First-principles data

orthorhombic FeS₂ by DFT (r2SCAN) -> net magnetic moment μ 0.00 μB per atom
indium tin selenide (In₂SnSe) (space group I-42d, No. 122) by hybrid DFT (HSE06) -> net magnetic moment μ 0.00 μB per atom
Sc3P2 (space group Pnma) by DFT (PBEsol) -> net magnetic moment μ 0.00 μB per atom
MgTi intermetallic (space group Cmme, No. 67) by DFT (r2SCAN) -> net magnetic moment μ 0.00 μB per atom
Sc₇Tl₃ intermetallic (space group Immm, No. 71) by DFT (r2SCAN) (remark: the magnetic order is undecided) -> net magnetic moment μ 0.39 μB per atom
iron zinc germanide (Fe₉ZnGe₂) (space group P-3m1, No. 164) by DFT (r2SCAN) -> net magnetic moment μ 1.88 μB per atom
vanadium telluride (V₂Te₃) (space group R-3c, No. 167) by r2SCAN+rVV10 -> net magnetic moment μ 0.81 μB per atom
barium lead chloride (Ba₃PbCl₈) (space group Pm, No. 6) by DFT (r2SCAN) -> net magnetic moment μ 0.00 μB per atom
Ca2ScSbO6 (space group P21/c) by DFT (r2SCAN) -> net magnetic moment μ 0.00 μB per atom
Cd2Sn2Sb3N (space group C2) by DFT (r2SCAN) -> net magnetic moment μ 0.00 μB per atom
BaCdOSe (space group Cmcm, No. 63) by DFT (r2SCAN) -> net magnetic moment μ 0.00 μB per atom
ScRh₄In₃ intermetallic (space group I4/mmm, No. 139) by DFT (r2SCAN) -> net magnetic moment μ 0.00 μB per atom
cadmium manganese telluride (CdMnTe₂) (space group R3m, No. 160) by r2SCANh -> net magnetic moment μ 0.00 μB per atom
zirconium tin oxide (Zr₅Sn₃O) (space group P6₃/mcm, No. 193) by DFT (r2SCAN) -> net magnetic moment μ 0.00 μB per atom
ordered Hg₀.₂₅Cd₀.₇₅Se (space group P-43m, No. 215) by r2SCAN+rVV10 -> net magnetic moment μ 0.00 μB per atom
L12 ScGa₃ (space group Pm-3m, No. 221) by DFT (r2SCAN) -> net magnetic moment μ 0.00 μB per atom
titanium tungsten boride (TiWB₂) (space group Amm2, No. 38) by DFT (r2SCAN) -> net magnetic moment μ 0.00 μB per atom
barium silver arsenide (BaAg₂As₂) (space group I4/mmm, No. 139) by DFT (r2SCAN) -> net magnetic moment μ 0.00 μB per atom
murashkoite (FeP) by DFT (r2SCAN) -> net magnetic moment μ 0.00 μB per atom
YPt2Zn4 (space group P42/mnm) by DFT (r2SCAN) -> net magnetic moment μ 0.00 μB per atom
Hf3Zr2Ni2 (space group C2/m) by DFT (r2SCAN) -> net magnetic moment μ 0.00 μB per atom
Al2GeTe (space group I-42d) by r2SCAN+rVV10 -> net magnetic moment μ 0.00 μB per atom
copper aluminum chromium sulfide (CuAl₂Cr₃S₈) (space group R3m, No. 160) by DFT (r2SCAN) -> net magnetic moment μ 0.00 μB per atom
MnFe2Co3 (space group P4/mmm) by DFT (r2SCAN) -> net magnetic moment μ 2.33 μB per atom
chromium niobium oxide (CrNbO₄) (space group I4₁md, No. 109) by r2SCAN+U -> net magnetic moment μ 0.00 μB per atom
lutetium molybdenum oxide (LuMoO₄) (space group C2/c, No. 15) by r2SCAN+U -> net magnetic moment μ 0.00 μB per atom
zirconium copper germanide (Zr₄CuGe) (space group I422, No. 97) by DFT (r2SCAN) -> net magnetic moment μ 0.00 μB per atom
FeB-type HfSi (space group Pnma) by DFT (r2SCAN) -> net magnetic moment μ 0.00 μB per atom
CaF2-type PtGa₂ by DFT (r2SCAN) -> net magnetic moment μ 0.00 μB per atom
Mg₂O(OH)₂ (space group P-3m1, No. 164) by r2SCAN+rVV10 -> net magnetic moment μ 0.00 μB per atom
molybdenum nitride (Mo₄N₃) (space group P6₃/mmc, No. 194) by DFT (r2SCAN) -> net magnetic moment μ 0.00 μB per atom
LaCuO3 (space group R-3c) by r2SCAN+U -> net magnetic moment μ 0.00 μB per atom